Calculated properties

Formula  Case  Method  Mean polar shift of the anions from ideal fluorite positions [angstrom]
polar orthorhombic (Pca21) Hf₀.₅Zr₀.₅O₂ with Ba on 3.12% of the cation sites and compensating vacancies on 1.56% of the O sites  (001) film at +1% biaxial strain, one quasi-random Zr16Hf15BaO63 cell  r2SCAN+rVV10  0.278